Computed values

As2 Au3 Ca3 Sn1 (space group No. 189) was studied in DFT (r2SCAN), where its cell volume per atom equals 22 Å³ per atom.
Ge2 O5 Rb2 (space group No. 15) was studied in hybrid DFT (HSE06), where its calculated VBM–CBM gap equals 5.1 eV.